## TaNb2N3 in P-3m1, No. 164
SevenNet-l3i5 (machine-learned potential) results
formation energy: -0.90 eV/atom

## TaFe3 in Fm-3m, No. 225
MACE-MPA-0 (machine-learned potential) results
lowest optical phonon at the zone centre (negative if imaginary): 175.7 cm⁻¹

## cubic perovskite CsPbBr3, +2.4% axial strain in the [110] direction
PBE results
mean electron effective mass: 0.23 m_e

## WMoS2Te2 in P-6m2, No. 187, ε = -4.5% along [1-100], all other strain components zero
rVV10 results
remark: without LO-TO splitting
highest zone-center phonon frequency: 396 cm-1

## LaScS3 in Pnma, -2.25% biaxial strain in the (010) plane
WC results
calculated smallest direct gap: 1.645 eV

## L12 Pt3Ga, lattice fixed to that of Pt3Al
PET-MAD-S 1.6 (machine-learned potential) results
shear modulus (Hill average): 70.90 GPa
Young's modulus (Hill average): 192.5 GPa
elastic constant C11: 290.8 GPa
elastic constant C12: 192.3 GPa
elastic constant C44: 90.48 GPa
Poisson's ratio (Hill average): 0.357

## W3MoTeSe7 in Pm, No. 6
GFN1-xTB (tight binding) results
remark: doubtful: it relaxed to a cell whose proportions differ from the given one's by over 8%
volume: 19.3 Å³/atom

## KSe in P-62m, No. 189
HSE06@PBE results
calculated smallest direct gap: 2.254 eV